{"compound": "amorphous InGaZnO4 of low density (4.75 g/cm³)", "system": "O atom (bonded to 2 In and 2 Zn; 3.89 Å from the defect) at interstitial H (charge -1; as a hydroxyl; nearest metals Zn at 2.5 Å, In at 2.6 Å, Zn at 2.6 Å, In at 3.0 Å and Zn at 3.0 Å)", "method": "LAK on r2SCAN geometries", "remark": "such values missed their lab check; a learned potential made the glass; it may ionize in a larger cell; metals trap two of the electrons, and in HSE06 such forms are almost never as stable as charge +1", "¹⁷O quadrupole coupling constant (C_Q) [MHz]": -2.17}
{"compound": "clean (110) facet of W", "system": "reaction Mo(cht)(CO)3 → C10H7MoO3* + H* (by C-H scission; Mo(cht)(CO)3 = tricarbonyl(cycloheptatriene)molybdenum) at a full inhibitor layer of acetic acid (bound by AcOH → C2H3O2* + ½ H2; 7.4 per nm²), less one molecule per cell,, surface cell area 1.48 nm², p = 10 Pa", "method": "transition-state theory on optB88-vdW//r2SCAN+rVV10", "remark": "not checked against measurements; a lower path may exist; with estimated vibrations", "common logarithm of the forward reaction rate coefficient (per second, from the adsorbed state) at 250 °C": -18.7}
{"compound": "bare C54-TiSi2(001) surface relative to amorphous HfO2 (OH density 6.7 nm⁻²)", "system": "initial uptake of MoO2Cl2 after the inhibitor 3-hexyne (100 Pa; a full layer wherever it stays), precursor pressure at the surface 10 Pa", "method": "transition-state theory on r2SCAN+rVV10 (no better than guessing on published processes)", "remark": "this method missed its lab check on sticking probabilities; first steps on ideal surfaces, not a film's selectivity; one patch of a glass that a learned potential made; the slab has a lower form; this approach missed its lab check on selectivity; uptake on TiSi2(001) may be too high", "log10 of the uptake rate ratio, TiSi2(001) versus HfO2, 250 °C": 0.0, "log10 of the uptake rate ratio, TiSi2(001) versus HfO2, 400 °C": 0.0}
{"compound": "Cl⁻ + MoCl2Br⁺ ion-pair channel of gas-phase MoCl3Br under electron impact", "method": "PBE0-D3(BJ)//ωB97X-D3(BJ)", "remark": "not checked against measurements", "thermochemical reaction threshold ΔE(0 K) [eV]": 8.78}
{"compound": "gaseous Mo(O)MeCl⁺", "system": "doublet, cation of: chloro(methyl)oxomolybdenum", "method": "ωB97X-D3(BJ)", "spin population on the CH₃ ligand from Hirshfeld analysis": 0.02, "integrated spin density on the Cl atom (Hirshfeld partitioning)": 0.07}
{"compound": "gas-phase ion-pair formation e⁻ + SnH3(NHMe) → SnH2(NHMe)⁺ + H⁻ + e⁻", "method": "B2GP-PLYP-D3(BJ)//ωB97X-D3(BJ)", "remark": "not checked against measurements", "thermochemical reaction threshold ΔE(0 K) [eV]": 9.12}
{"compound": "substrate-free 1L 2H-WSe2 with one Pd adatom", "method": "r2SCAN+rVV10", "remark": "not checked against measurements", "binding energy of the free neutral atom to the sheet (positive if bound) [eV]": 2.26}
{"compound": "reactant complex of the gas-phase reaction HfCpCl3 + HOSiH2OSiH2OH → Hf(OSiH2OSiH2OH)CpCl2 + HCl", "system": "singlet; path: proton relay through the neighboring OH; second reactant: a molecular model of a pair of neighbouring silanols; surface modeled: silica", "method": "ωB97X-D3(BJ)", "Hf-Cl bond length (bond that breaks during the reaction) [Å]": 2.51, "Mayer bond order for the hafnium–chlorine bond that undergoes cleavage in the reaction": 0.84, "H-O bond length (bond that breaks during the reaction) [Å]": 0.97, "Hf-O internuclear distance for the bond formed in going from reactants to products [Å]": 2.38, "Hf-O MBO (bond formed on reaction)": 0.35, "H-Cl internuclear distance for the bond formed in going from reactants to products [Å]": 2.45}
{"compound": "fifth transition state in the aqueous cleavage of the Si-N bond of Si(NH2)3-NHCH3 (a cluster model of SiCN) by HF with H3O⁺", "system": "3 further explicit waters, etchant at 1 mol/L, its parts already together, associative path; at this point: Si-N breaks", "method": "ωB97M-V/SMD//B3LYP-D4", "Wiberg bond order between the central Si and the leaving N": 0.09, "intrinsic atomic orbital (IAO) charge on the Si center [e]": 1.83, "IAO partial charge of the leaving nitrogen atom [e]": -0.69}
{"compound": "monoclinic HfO2", "space_group": "P21/c", "system": "Ag on Hf's site, net spin 1 μB at charge -2 and 0 μB at charge -3", "method": "r2SCAN + one-dimensional multiphonon theory with HSE06 coupling", "remark": "such values missed their lab check badly, and real capture can be far faster", "direct MPE electron capture cross section at 300 K (initial charge -2) [cm²]": 4.3e-23}
{"compound": "Ir5Sn7", "space_group": "I4mm", "system": "r2SCAN structure", "method": "r2SCAN+SOC + Boltzmann transport with a constant mean free path", "remark": "the same calculation in r2SCAN missed its lab check", "effective carrier density derived from the magnitude of the averaged Hall coefficient at 295 K [×10²² cm⁻³]": 0.521, "μ_H(295 K) per nm of mean free path [cm2/V·s]": 4.13}
{"compound": "tetragonal BaTiO3", "space_group": "P4mm", "system": "interstitial As", "method": "r2SCAN with HSE06 band edges", "remark": "the perfect host is probably unstable at 0 K; a lower state may be missing; a charge may not be stable; such peaks were too low in GaN", "PL peak position for radiative electron capture by the +4 charge state [eV]": 0.82}
{"compound": "a proton bound to O at the 180° domain wall on (100) in polar orthorhombic (Pca21) ZrO2", "system": "with the tetragonal pattern kept and the polar layers in register, charge +1, defect at (0.25, 0.75, 0.25) of the non-polar parent's cell, 3-fold O site, one defect per 51 Å² of wall, wall moving with oxygen staying in its cation tetrahedron", "method": "PBEsol on r2SCAN+rVV10 geometries", "remark": "not checked against measurements; the fixed cell favours places midway through a step; depends on the cell's width; a lower path may be missing; uncorrected for its images' field, which can attract the wall", "E_b (wall step through the defect, easier direction) [eV]": 0.493, "domain-wall step barrier through the defect, harder direction [eV]": 0.562, "overall barrier to wall passage through the defect, lower-barrier direction [eV]": 0.605, "overall migration barrier of the domain wall past the defect in the harder direction [eV]": 0.610}
{"compound": "La,F-codoped polar orthorhombic ZrO2 (Pca2₁) with La on 3.12% of cation sites and F on 1.56% of anion sites", "system": "relaxed lattice parameters and positions (zero stress), one Zr31LaO63F SQS, no configurational averaging", "method": "r2SCAN", "remark": "not checked against measurements", "Hill-averaged bulk modulus [GPa]": 198, "G_H [GPa]": 101}
{"compound": "SiHF2* dissociation to SiHF* + F* at the (0001) surface of ruthenium", "method": "optB88-vdW//rev-vdW-DF2", "remark": "the same calculation in rev-vdW-DF2 missed its lab check; further bonds break past the saddle", "activation barrier relative to the adsorbed reactant [eV]": 1.16}
{"compound": "dissociation of adsorbed C2H4 into 2 adsorbed CH2 on Ir(111)", "method": "optB88-vdW//rev-vdW-DF2", "remark": "the same calculation in rev-vdW-DF2 missed its lab check", "activation barrier relative to the adsorbed reactant [eV]": 1.52, "saddle-point energy with respect to the gaseous reactant [eV]": 0.17}